First-principles data

Formula, Symmetry, Case, Theory, Remark, log10 of the vacancy concentration per host atom required to trap 50% of the H at 100 °C, log10 of the vacancy concentration per host atom required to trap 50% of the H at 400 °C, log10 of the vacancy concentration per host atom required to trap 50% of the H at 800 °C
HfB₂, No. 191, H at a vacancy trap on the B sublattice, PBEsol on rescaled r2SCAN geometries, not checked against measurements, -27.5, -15.7, -10.2